{"formula": "wurtzite-phase Al0.67Sc0.33N (0001) layer between two grounded Ti-terminated TiN (111) contacts", "case": "8-cation-plane film with zigzag chains of the minority cation, rock-salt TiN strained to the film lattice, abrupt single-domain model, top interface with Pt substituted for the electrode's first-plane metal, P directed away from it", "xc": "RPBE on r²SCAN+rVV10 geometries", "remark": "not checked against measurements; the electrode is strained by up to 5.6%; an electrode reconstructed", "out-of-plane electric field Ez inside the film (negative if antiparallel to P) [MV/cm]": 0.1}
{"formula": "monoclinic hafnium oxide", "sg": "P2_1/c, no. 14", "case": "defect pair of substitutional nitrogen on the oxygen site and a copper interstitial defect, charge -1, spin 1/2, on the O site with 4 Hf at a mean 2.20 Å, about C1 symmetry, nucleus: O with 4 Hf at 2.11 to 2.29 Å, 2.87 Å from the atom with the most spin", "xc": "hybrid DFT (HSE06)", "remark": "this charge is never the stable one", "¹⁷O A-tensor eigenvalue of smallest magnitude [MHz]": -8.45, "intermediate-magnitude principal value of the ¹⁷O hyperfine tensor [MHz]": -8.62, "¹⁷O HFC principal value Aii (greatest in magnitude) [MHz]": -32.0, "core contribution to the ¹⁷O Fermi contact term [MHz]": 5.78}